Computed values

Calculations on B7N8Sb (Cm) (-0.75% axial strain in the [010] direction) with GFN1-xTB (tight binding) yield a total energy per atom referenced to zero strain of 1.307 meV/atom and a stress along the uniaxial loading direction (positive for tension) of -5.080 GPa.
With GFN1-xTB (tight binding), we obtain for wurtzite InAs (P63mc) (+1% biaxial strain in the (0001) plane) a total energy per atom referenced to zero strain of 1.545 meV/atom and a mean in-plane stress σ_∥ (positive = tensile) of 0.888 GPa.
With DFT (LDA), we obtain for cubic gallium arsenide (+1.5% axial strain in the [110] direction) a total energy per atom referenced to zero strain of 1.784 meV/atom and a stress along the uniaxial loading direction (positive for tension) of 1.670 GPa.
Calculations on Ge3Si (P-6m2) (-2% axial strain in the [0001] direction) with DFT (PBE) yield a total energy per atom referenced to zero strain of 4.357 meV/atom and a stress along the uniaxial loading direction (positive for tension) of -3.016 GPa.
With PBE+D3(BJ), we obtain for NbSe5Te3W3 (Cm) (+1% (100) biaxial strain) a total energy per atom referenced to zero strain of 2.310 meV/atom and a mean in-plane stress σ_∥ (positive = tensile) of 1.795 GPa.
With MACE-MPA-0 (machine-learned potential), we obtain for PtNi3Ge2Si2 (Pm) (+1% uniaxial strain along [001]) a total energy per atom referenced to zero strain of 0.455 meV/atom and a stress along the uniaxial loading direction (positive for tension) of 1.071 GPa.
Calculations on HfN2V (P-6m2) (+2.4% (0001) biaxial strain) with PET-OMat-S (machine-learned potential) yield a total energy per atom referenced to zero strain of 17.09 meV/atom and a mean in-plane stress σ_∥ (positive = tensile) of 11.00 GPa.
With DFT (r2SCAN), we obtain for SnPbS2 (P4/mmm) (+4.5% shear strain between [110] and [001]) a total energy per atom referenced to zero strain of 3.280 meV/atom and a shearing stress of 0.911 GPa.
With GFN1-xTB (tight binding), we obtain for Co3NiSi8 (Pm-3m) (-4.5% (110) biaxial strain) a total energy per atom referenced to zero strain of 43.56 meV/atom and a mean in-plane stress σ_∥ (positive = tensile) of -12.42 GPa.
With DFT (PBEsol), we obtain for K2NiF4-type dicalcium silicate (I4/mmm) (+2% (110) biaxial strain) a total energy per atom referenced to zero strain of 9.233 meV/atom and a mean in-plane stress σ_∥ (positive = tensile) of 7.087 GPa.
With MACE-MPA-0+D3(BJ) (machine-learned potential), we obtain for Ge2O8SiSn (Cmm2) (-2% (001) biaxial strain) a total energy per atom referenced to zero strain of 10.04 meV/atom and a mean in-plane stress σ_∥ (positive = tensile) of -8.563 GPa.
Calculations on Cd3Hg3SeTe5 (Cm) (-1% uniaxial strain along [100]) with Stillinger-Weber (force field) yield a total energy per atom referenced to zero strain of 0.503 meV/atom and a stress along the uniaxial loading direction (positive for tension) of -0.481 GPa.